DFT results

| crystal | system | functional | result |
|---|---|---|---|
| pristine (0001) facet of Co | ordered monolayer of the sulfonic acid C6H6O3S (R-SO3H → RSO3* + ½ H2, R = phenyl), 3.81 × 10¹⁴ molecules/cm², 2 per cell | rev-vdW-DF2 | number of adsorbate–surface bonds averaged over the molecules 3 per molecule; avg. bond length, adsorbate O to substrate Co 2.11 Å |
| pristine NiAl(110) | ordered monolayer of the carboxylic acid C7HF5O2 (R-COOH → RCOO* + ½ H2, R = pentafluorophenyl), 2.89 × 10¹⁴ molecules/cm², 1 per cell | rev-vdW-DF2 | number of adsorbate–surface bonds averaged over the molecules 2 per molecule; avg. bond length, adsorbate O to substrate Al 1.89 Å |
| pristine AlN(10-10) | ordered monolayer of the thiol C7H8S (R-SH → RS* + H*, R = benzyl, H* on a surface anion), 4.32 × 10¹⁴ molecules/cm², 2 per cell | rev-vdW-DF2 | number of adsorbate–surface bonds averaged over the molecules 1.5 per molecule; avg. bond length, adsorbate S to substrate Al 2.39 Å |